Simulation summary

formula & symmetry & case & theory & remark & result & measured \\
\hline
ordered Zn0.25Cd0.25Hg0.5Te & P-42m & - & PET-OMAD-S+D3(BJ) (machine-learned potential) & - & shear modulus (Hill average) 13.64 GPa; Young's modulus (Hill average) 37.31 GPa; elastic constant C11 57.73 GPa; elastic constant C12 41.89 GPa; elastic constant C13 42.09 GPa; elastic constant C33 56.46 GPa & - \\
cadmium selenide (CdSe) & R3m & - & mBJ & - & theoretical band gap 1.9 eV & CdSe (phase not stated): band gap 1.8 eV (300 K, direct; wurtzite or zinc blende not distinguished) \\
HfZrPt4Ni2 & I4/mmm & - & AM05 & - & volume 15 Å³/atom & - \\
ordered In0.25Al0.75As & P3m1 & - & HSE & - & theoretical band gap 1.8 eV & - \\
ScTi2N2 (scandium titanium nitride) & Immm & - & HSE & doubtful: it includes the strain energy of another functional's geometry & formation energy -1.6 eV/atom & - \\
Ti-W-Al compound Ti2WAl5 & Pmmm & - & SCAN & - & formation energy -0.3 eV/atom & - \\
ordered Cd0.4Zn0.6S0.4Se0.6 & R3m & +2% biaxial strain in the (11-20) plane, other dimensions held & r²SCAN & - & theoretical band gap 1.1 eV & - \\
Cs2TlInTe2 (cesium thallium indium telluride) & Pm & - & HSE & - & volume 47 Å³/atom & - \\
MgNiO2 & Pmmm & - & GGA-PBEsol & - & formation energy -1.7 eV/atom & - \\
Al5N2P3 & R3m & -0.8% uniaxial strain along [11-20] & PET-OMAD-S (machine-learned potential) & without LO-TO splitting & highest zone-center phonon 678 cm-1 & - \\
Sr-Hf-Pd compound SrHfPd2 & P4/mmm & - & GGA-PBEsol & - & lowest optical phonon at the zone centre (negative if imaginary) 65.74 cm⁻¹ & - \\
pseudowollastonite-type strontium metasilicate & - & - & HSE & - & theoretical band gap 6.4 eV & - \\
Sn2Ge3S2Te3 & Cm & - & GGA-PBEsol & doubtful & electron effective mass 0.13 m_e & - \\
Mg-Sc-Rh compound Mg3Sc4Rh & P4/mmm & - & PBEsol+DMFT & - & largest lasting moment of a d shell in the paramagnet 0.067 μB; largest instantaneous moment of a d shell 1.194 μB; mass enhancement of the quasiparticles 1.012 & - \\
silicon phosphide (SiP) & R3m & on the lattice of GeP & r²SCAN+rVV10 & - & mean distance to the nearest neighbour 2.301 Å; mean distance from the Si site to its 4 nearest neighbours 2.318 Å & - \\
ordered Cd0.25Zn0.75Te & P-4m2 & +1.6% biaxial strain in the (001) plane & r²SCAN & - & energy relative to the unstrained cell 2.747 meV/atom; mean in-plane stress, positive in tension 0.899 GPa & - \\
HfTiCN & P2/m & - & HSE & - & density of states within about 0.2 eV of the Fermi level 0.235 states/eV per atom & - \\
ordered Ta2W0.5Mo0.5 & P4/mmm & - & LDA & - & theoretical band gap 0.0 eV & - \\
ordered MgS0.5Se0.5 & I-42d & - & r²SCAN & - & lowest optical phonon at the zone centre (negative if imaginary) 97.45 cm⁻¹; mean lattice thermal conductivity at 300 K 14.19 W/(m K); lattice thermal conductivity across the c axis at 300 K 14.11 W/(m K); lattice thermal conductivity along the c axis at 300 K 14.35 W/(m K); mean lattice thermal conductivity at 300 K with a single isotope of each element 14.94 W/(m K) & - \\
Pt-Cu compound Pt7Cu & Fm-3m & - & LDA (VWN) & - & density of states within about 0.2 eV of the Fermi level 1.214 states/eV per atom & - \\
CaMn2As2 (calcium manganese arsenide) & P-3m1 & +3% biaxial strain in the (0001) plane & HSE & not the ground state & largest spin moment on one atom 4.628 μB; energy relative to the unstrained cell 16.05 meV/atom; mean in-plane stress, positive in tension 3.553 GPa & - \\
ordered Ti0.5Zr1.5Ga & Fmm2 & - & GGA-PBEsol & - & density of states within about 0.2 eV of the Fermi level 0.958 states/eV per atom; shear modulus (Hill average) 57.17 GPa; Young's modulus (Hill average) 147.4 GPa; Drude plasma energy (mean over directions) 3.312 eV; resistivity times mean free path, ρλ (mean over directions) 15.12 10⁻¹⁶ Ω m²; Poisson's ratio (Hill average) 0.290 & - \\
Mn-Ir-Al compound MnIr2Al & Fm-3m & on the lattice of MnCo2Al & HISS & without LO-TO splitting & highest zone-center phonon 313 cm-1 & - \\
Y3SeS2 & P-3m1 & - & r²SCAN & - & volume 22 Å³/atom & - \\
BiGaO3 (bismuth gallium oxide) & Cm & - & LDA & - & electron effective mass 0.34 m_e & - \\
stannite Cu2ZnSiTe4 & I-42m & at 1.5 GPa & LDA & - & volume 25 Å³/atom & - \\
Ag6P2O6SeS & R3 & - & LDA & - & theoretical smallest direct gap 0.876 eV & - \\
SrCuYSe3 & P21/m & on the lattice of SrCuBiSe3 & WC & - & theoretical band gap 0.7 eV & - \\
VIrSi (vanadium iridium silicide) & F-43m & - & r²SCAN & doubtful & hole mass (harmonic mean over directions) 0.854 m_e & - \\
rhombohedral barium titanate & - & +0.8% biaxial strain in the (0001) plane & r²SCANh & - & theoretical smallest direct gap 4.180 eV & unstrained BaTiO3 (P4mm): smallest direct gap 3.05 eV (298 K, optical absorption) \\
ordered Ga0.6Al0.4As0.8Sb0.2 & Cm & - & GGA-PBEsol & - & formation energy -0.3 eV/atom & - \\
Nd3SrN (neodymium strontium nitride) & Pm-3m & - & GGA-PBEsol & - & volume 26 Å³/atom & - \\